| Compound | System | Method | Remark | Result |
|---|---|---|---|---|
| amorphous SiO2 functionalized with Si-CH3 at 4.1 groups per nm² | etch step (*O)3Si(CH3) + HF(g) + HF(g) → (*O)2SiF(CH3) + *OH + HF(g) (HF breaking the Si-O back bond, with a second HF as the proton's relay), initial d(Si-O) = 1.61, 1.64, 1.66 Å and d(Si-C) = 1.84 Å at the reacting Si, 1.66 Å bond broken, cell area 1.45 nm² | transition-state theory on HSE06-D3(BJ)//r2SCAN+rVV10 with a CCSD(T) cluster correction | r2SCAN+rVV10 missed its lab check on barriers; may include the release of crowding strain; one patch of a glass that a learned potential made; one site of one small amorphous model | log10 of the rate constant of crossing the barrier in s⁻¹ (from the adsorbed state, 25 °C) -9.6; log10 of the rate constant of crossing the barrier in s⁻¹ (from the adsorbed state, 250 °C) -0.9; log10 of the rate constant of crossing the barrier in s⁻¹ (from the adsorbed state, 600 °C) 3.7 |
| Si(100)-(2×1), with one OH and one H on each dimer, and every OH on the same side of the row | etch step (*Si)2(*SiH)Si(OH) + HF(g) + H2O(g) → (*Si)2(*SiH)SiF + H2O(g) + H2O(g) (HF replacing OH, with H2O as the proton's relay), 1.18 nm² cell | transition-state theory on RPBE//r2SCAN+rVV10 | r2SCAN+rVV10 missed its lab check on barriers; a higher saddle may lie on the way; the products lie above the transition state | log10 of the rate constant of crossing the barrier in s⁻¹ (from the adsorbed state, 25 °C) -3.7; log10 of the rate constant of crossing the barrier in s⁻¹ (from the adsorbed state, 250 °C) 2.8; log10 of the rate constant of crossing the barrier in s⁻¹ (from the adsorbed state, 600 °C) 6.2 |
| (2×1) phase of Cl-covered Si(001) | reaction SiCl2(g) + Cl* → SiCl3* (insertion in a surface bond) at a surface Ge atom next to Ge, 2.36 nm² supercell | transition-state theory on HSE06-D3(BJ)//r2SCAN+rVV10 | not checked against measurements | log10 of the rate constant of crossing the barrier in s⁻¹ (from the adsorbed state, 800 °C) 10.8; log10 of the rate constant of crossing the barrier in s⁻¹ (from the adsorbed state, 1000 °C) 10.9 |